Formula	Space group	Case	Method	V/N [Å^3/atom]
Ni4Te3SO4	I4mm	no spin	PBEsol	16
Ba2MnN3	P-1, #2	-	PBEsol	17
Mo2W2PdPt7	Pmm2	+1.5% biaxial strain in the (001) plane	PBEsol	15
Zr6CuBi2	P-62m, #189	-	r²SCAN	22